- triclinic VBiSrO5 (space group P-1): PET-OMat-S+D3(BJ) (machine-learned potential) bulk elastic modulus 40 GPa
- hexagonal Al3PdSc3Si2 (space group P-62m): DFT (PBEsol) bulk elastic modulus 115 GPa
- monoclinic BiRuPb2O6 (space group P2_1/c): SevenNet-l3i5 (machine-learned potential) (remark: not the ground state) bulk elastic modulus 119 GPa
- TiBi4 (space group P4/mcc): DFT (PBEsol) bulk elastic modulus 36 GPa
- monoclinic ordered TiW0.5Mo0.5C2 (space group C2/m): SevenNet-l3i5 (machine-learned potential) bulk elastic modulus 282 GPa
- tetragonal Rh2Cr (space group I4/mmm): PET-OMat-S (machine-learned potential) bulk elastic modulus 227 GPa
- Ti6CuSe2 (space group P-62m): SevenNet-0 (machine-learned potential) bulk elastic modulus 98 GPa
- cubic BiAgMg (space group F-43m): PET-OMat-S (machine-learned potential) bulk elastic modulus 50 GPa
- AgZnPS4 (space group I-4): DFT (PBEsol) bulk elastic modulus 41 GPa
- Cd2Si2P3As (space group C2): HSE06 hybrid DFT bulk elastic modulus 80 GPa
- cubic ordered Sn0.5Ge2Si0.5N4 (space group F-43m): SevenNet-l3i5 (machine-learned potential) bulk elastic modulus 226 GPa
- TaNbWMo (space group F-43m): PET-MAD-S 1.6 (machine-learned potential) bulk elastic modulus 164 GPa